First-principles data

## AgPt3Sc4 (R-3m), W on the Sc site (8-fold site), 1 out of 16
PET-OMat-S (machine-learned potential) results
substitution energy: 3.1 eV

## ZnN6 (P1), Al substituting for Zn, 1 in 4
DFT-PBEsol results
remark: doubtful: it relaxed to a cell whose proportions differ from the given one's by over 8%
substitution energy: -0.7 eV

## ordered Mg0.125Cd0.875S0.125Se0.875 (P3m1), Al on the Cd site (site 6 of 7), 1 out of 21
DFT-PBEsol results
substitution energy: 0.2 eV

## In2BaSb (P4mm), Sn on the In site, 1 out of 16
DFT-PBEsol results
substitution energy: 0.1 eV

## Hf3S3Se2Te (P3m1), Br on the Te site, 1 out of 4
MACE-MPA-0 (machine-learned potential) results
remark: doubtful: it includes the strain energy of another functional's geometry
substitution energy: -1.0 eV

## Y2SrF8 (P4/mmm), S on the F site, 1 out of 24
r2SCAN+rVV10 results
substitution energy: 5.7 eV

## BaIr4Si4 (I4/m), Sb substituting for Si, 1 in 12
DFT (r2SCAN) results
substitution energy: 2.2 eV

## TaCoTe2 (P21/c), Se substituting for Te (5-fold site), 1 in 16
rVV10 results
substitution energy: -0.4 eV